First-principles data

HSE06@PBE gives a free-standing 2D crystal of rhombohedral ordered In₀.₅Ga₀.₅S₀.₅Se₀.₅ (No. 160) (layer count 2) a calculated band gap of 1.96 eV.
GLLB-SC predicts that the (100) surface of Ga3AsP2 (Cmc21) (11.6 Å film) has a calculated band gap of 2.33 eV.
HSE03 predicts that monoclinic PbSiO₃ (No. 8) has a calculated band gap of 0.21 eV.
PW91 gives orthorhombic NiCu₂ intermetallic (No. 71) a calculated band gap of 0.00 eV.
r²SCAN+D4 gives a thin film exposing the (001) face of barium chloride BaCl₂ (ca. 9 Å thick, outermost chlorine exchanged for iodine) a calculated band gap of 4.79 eV.
AM05 predicts that trigonal barium strontium zirconium oxide Ba₂SrZr₃O₉ (No. 164) has a calculated band gap of 3.13 eV.
DFT (PBEsol) predicts that the (100) surface of orthorhombic ordered Hf₀.₅Zr₀.₅O₂ (No. 59) (7.1 Å thick film) has a calculated band gap of 3.50 eV.
r2SCAN meta-GGA gives the (112̄0) surface of rhombohedral ordered AlP₀.₇₅Sb₀.₂₅ (No. 160) (4.0 Å thick film) a calculated band gap of 2.25 eV.